With DFT (PBE), we obtain for Ni3Ti3GeSi2 (space group P-6, #174) a ΔEf of -0.8 eV atom⁻¹.
Calculations on the (110) facet of Ti4CN3 (space group P4/mmm, #123) (4.3 Å film) with DFT-LDA (remark: doubtful: it includes the strain energy of another functional's geometry) yield a surface energy σ of 2.0 J/m².
Calculations on I substituting for S (site 4 of 9) in Hf3Zr2S9Se (space group Cm) (1 in 18) with MACE-MPA-0+D3(BJ) (machine-learned potential) yield a ΔE_sub of 0.4 eV.
With MACE-MPA-0 (machine-learned potential), we obtain for AlInCO (space group P3m1) an average volume per atom of 15 Å3/atom.
Calculations on the (11-20) facet of Cd2AsCl (space group R3m, #160) (8.8 Å film) with PBE+D3(BJ) (remark: doubtful: it includes the strain energy of another functional's geometry) yield a surface energy σ of 0.2 J/m².
Calculations on beta-Zn2BaAs2 with r2SCAN+D3(BJ) (remark: doubtful) yield an electronic density of states near the Fermi level (within about 0.2 eV) of 0.026 states/eV per atom.
Calculations on AlIrMnTa (space group F-43m, #216) with DFT-LDA yield an average volume per atom of 14 Å3/atom.
Calculations on the (11-20) facet of BiInZnNi (space group P3m1, #156) (4.3 Å film) with AM05 (remark: doubtful) yield an electronic density of states near the Fermi level (within about 0.2 eV) of 0.837 states/eV per atom.
Calculations on the (11-20) surface of NaBiTe2 (space group R3m) (7.9 Å film) with DFT-LDA yield an E_vac − E_VBM of 5.1 eV.
Calculations on In5PAs4 (space group R3m, #160) with DFT (r2SCAN) yield a ΔEf of -0.4 eV atom⁻¹.
With r2SCAN+SOC, we obtain for P substituting for S (site 3 of 5) in Ta2Mo2S5Te3 (space group Cm) (1 in 10) an electronic density of states near the Fermi level (within about 0.4 eV) of 0.475 states/eV per atom.
Calculations on Cd5ZnP2BiAs (space group Amm2) with PET-OMat-S (machine-learned potential) yield a bulk modulus K of 33 GPa.